Within HSE12, a (11-20) slab of ScAlN2 (No. 156) (film 8.3 angstroms in thickness) is found to have a calculated band gap Eg of 3.61 eV.
Within HSE12s, ThCu2P2 (No. 164) is found to have a calculated band gap Eg of 0.47 eV.
Within HISS+SOC, a (110) slab of Sr2SbBr (No. 141) (film 9.2 angstroms in thickness) is found to have a calculated band gap Eg of 1.47 eV.
Within r2SCAN, a (100) slab of LaRuIrB2 (No. 119) (film 3.9 angstroms in thickness) is found to have a calculated band gap Eg of 0.00 eV.